First-principles data

When a defect pair of a Li-on-Ga substitution and an As-on-N substitution in wurtzite gallium nitride (charge -1, spin 1/2, about C3v symmetry, nucleus: Ga with 4 N at 1.89 to 1.97 Å, 3.57 Å from the atom with the most spin, mean of 6 alike) is calculated with DFT-HSE06, the nuclear quadrupole coupling constant (NQCC) of gallium-69 is -20.2 MHz, the asymmetry parameter η is 0.32, the net unpaired spin inside the atomic Voronoi polyhedron is -0.002 electrons, the s contribution to the site's PAW-sphere spin magnetisation is -0.001 electrons and the Np↑ − Np↓ in the atom's PAW sphere is -0.001 electrons. When a defect pair of an O interstitial and a Hf-on-Ga substitution in beta-gallium(III) oxide [C2/m] (charge 0, spin 1/2, on the Ga site with 6 O at a mean 2.00 Å, about C1 symmetry, nucleus: Ga with 4 O at 1.83 to 1.89 Å, 2.37 Å from the atom with the most spin) is calculated with PBEsol on HSE06 geometries (remark: this charge is never the stable one), the nuclear quadrupole coupling constant (NQCC) of gallium-69 is 26.0 MHz and the net unpaired spin inside the atomic Voronoi polyhedron is -0.004 electrons.